formula	space group	measured	method	result
Heusler Co2TiGe	-	-	DFT (r2SCAN)	crystallographic density Dx 8.10 g/cm^3; E_compound − E_competing phases -50 meV atom⁻¹; cohesive energy 5.01 eV atom⁻¹; density of states at the Fermi level 0.20 per eV per atom
SnS2	No. 227	SnS2 (P-3m1): cohesive energy 3.49 eV per atom (heats of formation); SnS2 (hexagonal, P-3m1): density 4.51 g/cm³	DFT (r2SCAN)	crystallographic density Dx 4.27 g/cm^3; E_compound − E_competing phases -79 meV atom⁻¹; cohesive energy 3.54 eV atom⁻¹
Ba2TiO4	P21/c	density 5.3 g/cm³ (pycnometric)	DFT (r2SCAN)	crystallographic density Dx 5.16 g/cm^3; E_compound − E_competing phases -21 meV atom⁻¹; cohesive energy 6.16 eV atom⁻¹
Ti4ZnGa5	P4/m	-	DFT (r2SCAN)	crystallographic density Dx 6.51 g/cm^3; E_compound − E_competing phases 24 meV atom⁻¹; cohesive energy 3.91 eV atom⁻¹; density of states at the Fermi level 0.53 per eV per atom
Pb7Bi4Se13	C2/m	density 7.96 g/cm³ (monoclinic, single crystal, 298 K, calculated from X-ray cell, X-ray diffraction)	r2SCAN+rVV10	crystallographic density Dx 7.87 g/cm^3; E_compound − E_competing phases 6 meV atom⁻¹; cohesive energy 3.36 eV atom⁻¹
MnFeCl4	No. 166	-	r2SCAN+U+rVV10	crystallographic density Dx 3.15 g/cm^3; E_compound − E_competing phases 3 meV atom⁻¹
Zr4Os2In5	No. 55	-	DFT (r2SCAN)	crystallographic density Dx 9.45 g/cm^3; E_compound − E_competing phases 50 meV atom⁻¹; cohesive energy 5.04 eV atom⁻¹; density of states at the Fermi level 0.49 per eV per atom
CaTi2SnO6	No. 31	-	r2SCAN+rVV10	crystallographic density Dx 4.98 g/cm^3; E_compound − E_competing phases 90 meV atom⁻¹; cohesive energy 6.23 eV atom⁻¹